α-cristobalite SiO2(101) with a single-silanol density of 4.9 nm⁻², band of the Si-O stretch of OH bonded to Si (mixed with the bend of OH bonded to Si; motion of the slab's own bonds; 5 modes per cell) at the reacting site before the step O-H* + GaMe3 → O-GaMe2* + CH4, 1.6 nm² per periodic cell; PBEsol (remark: not checked against measurements); out-of-plane IR intensity per cell 300 km/mol
InGaZnO4 (amorphous, surface OH: 6.9 nm⁻²), band of the bend of OH bonded to Ga and In (the higher in wavenumber of 2 such; one mode per cell) at the reacting site after the step O-H* + O-Si(SiCl3)Cl2* → (O)2Si(SiCl3)Cl* + HCl (earlier: Si2Cl6 binds at O-H and loses Cl as HCl; SiCl3 = trichlorosilyl), 1.2 nm² per periodic cell; PBEsol (remark: not checked against measurements; one small patch, and a learned potential made the glass; another conformer than in r2SCAN+rVV10; a dipole slope is far from the other methods'; the product may have lower forms; rough, from few k-points); infrared intensity per cell, sum of the two in-plane polarizations 35 km/mol
clean p(2×2)-reconstructed Ge(100) surface with asymmetric dimers, band of the antisymmetric N-C stretch of CH3 bonded to N (mixed with the rock of CH3 bonded to N; the lower in wavenumber of 2 such; one mode per cell) at the reacting site after the step Hf(NMe2)4 → Hf(NMe2)3* + NMe2*, 1.3 nm² per periodic cell; r2SCAN+rVV10 (remark: not checked against measurements; the product may have lower forms); out-of-plane IR intensity per cell 1.7 km/mol
otherwise H-saturated 2×1 Si0.5Ge0.5(001) surface, band of the antisymmetric Ge-H stretch of GeH3 bonded to Si (4 modes per cell) at the reacting site after the step Ge2H6(g) → GeH3* + GeH3* (at the two atoms of one dimer (bare Si and bare Si)), 2.5 nm² per periodic cell; rev-vdW-DF2 (remark: not checked against measurements; the product may have lower forms); out-of-plane IR intensity per cell 19 km/mol
otherwise H-saturated Si(110) surface, band of the bend of SiH bonded to Ge and two Si (mixed with the bend of SiH bonded to three Si; 2 modes per cell) at the reacting site after the step SiHCl3(g) → SiHCl2* + Cl* (at two bonded surface atoms (bare Ge and bare Ge)), 1.3 nm² per periodic cell; rev-vdW-DF2 (remark: not checked against measurements; the product may have lower forms); out-of-plane IR intensity per cell 0.3 km/mol
hydroxylated α-Al2O3(0001), with 15.3 bridging OH per nm², band of the antisymmetric deformation of CH3 bonded to C (2 modes per cell) at the reacting site after the step O-H* + Ru(EtCp)2 → O-Ru(EtCp)* + EtCpH, 1.4 nm² cell; rev-vdW-DF2 (remark: not checked against measurements; the product may have lower forms); out-of-plane IR intensity per cell 7.6 km/mol
pristine Ru(0001) slab, band of the antisymmetric N-C stretch of CH3 bonded to N (mixed with the rock of CH3 bonded to N; the lower in wavenumber of 2 such; one mode per cell) at the reacting site after the step Hf(NMe2)4 → Hf(NMe2)3* + NMe2*, 1.0 nm² per periodic cell; PBEsol (remark: not checked against measurements; the product may have lower forms); out-of-plane IR intensity per cell 0.0 km/mol
β-Si3N4(0001) with 6.0 NH2 and 6.0 NH per nm², band of the rock of NH2 bonded to Si (the lower in wavenumber of 2 such; one mode per cell) at the reacting site after the step N-H* + HfI4 → N-HfI3* + HI, 1.5 nm² cell; r2SCAN+rVV10 (remark: not checked against measurements; the product may have lower forms); out-of-plane IR intensity per cell 2.2 km/mol
ZnS(110) (B3 structure) with a partially dissociated H2S layer (1:1 with surface Zn, one-third present as SH + H), band of the rock of SH2 bonded to Zn (mixed with the wag of SH2 bonded to Zn; 3 modes per cell) at the reacting site before the step S-H* + SiMe3(NMe2) → S-SiMe3* + HNMe2, 1.2 nm² per periodic cell; PBEsol (remark: not checked against measurements); out-of-plane IR intensity per cell 1.5 km/mol
pristine Rh(111) slab, band of the rock of CH2 bonded to C and two Rh (one mode per cell) at the reacting site before the step Et* + H* → C2H6 (earlier: C2H6 dissociates at a bond to H), 1.0 nm² per periodic cell; rev-vdW-DF2 (remark: not checked against measurements); out-of-plane IR intensity per cell 0.1 km/mol
OH-terminated monoclinic ZrO2(-111) (4.5 bridging OH nm⁻²), band of the bend of OH bonded to Hf and two Zr (the lower in wavenumber of 2 such; one mode per cell) at the reacting site after the step O-HfCl3* + H2O → O-HfCl2(OH)* + HCl (earlier: HfCl4 binds at O-H and loses Cl as HCl), 1.3 nm² per periodic cell; rev-vdW-DF2 (remark: not checked against measurements; the product may have lower forms); out-of-plane IR intensity per cell 17 km/mol
pristine Ag(111) slab, band of the skeletal bend at N bonded to two Ag and two C (mixed with the rock of CH3 bonded to N; one mode per cell) at the reacting site after the step SiMe3(NMe2) → SiMe3* + NMe2*, 1.2 nm² per periodic cell; r2SCAN+rVV10 (remark: not checked against measurements; the product may have lower forms); out-of-plane IR intensity per cell 0.1 km/mol
bare W(110), band of the antisymmetric C-H stretch of CH3 bonded to N (mixed with the C-H stretch of CH3 bonded to Si and W; 2 modes per cell) at the reacting site after the step SiMe3(NMe2) → SiMe3* + NMe2*, 1.1 nm² cell; rev-vdW-DF2 (remark: not checked against measurements; the product may have lower forms); out-of-plane IR intensity per cell 2.4 km/mol
bare Mo(110), band of the twist of CH2 bonded to C and two Mo (mixed with the twist of CH2 bonded to C and three Mo; rock of CH2 bonded to C and two Mo; one mode per cell) at the reacting site after the step Et* → CH2=CH2* + H* (earlier: Et is adsorbed alone), 1.1 nm² cell; r2SCAN+rVV10 (remark: not checked against measurements; the product may have lower forms); out-of-plane IR intensity per cell 0.0 km/mol
pristine Cu(100) slab, band of the skeletal bend at N bonded to two C and two Cu (mixed with the rock of CH3 bonded to N; symmetric Cu-N stretch of N bonded to two C and two Cu; one mode per cell) at the reacting site after the step SiMe3(NMe2) → SiMe3* + NMe2*, 1.0 nm² per periodic cell; PBEsol (remark: not checked against measurements; the product may have lower forms); out-of-plane IR intensity per cell 0.2 km/mol
pristine Co(0001) slab, band of the bend of CH bonded to two C (the 3rd highest in wavenumber of 3 such; one mode per cell) at the reacting site after the step aniline → NHPh* + H* (aniline dissociates at a bond to H), 0.8 nm² per periodic cell; PBEsol (remark: not checked against measurements; the product may have lower forms); out-of-plane IR intensity per cell 2.1 km/mol